DFT results

compound, symmetry, method, remark, total magnetic moment per atom [μ_B/atom]
layered perovskite Sr2RuO4, I4/mmm, B3LYP, in its own antiferromagnetic order, 0.00
TiOBr, Pmmn, rev-vdW-DF2, -, 0.00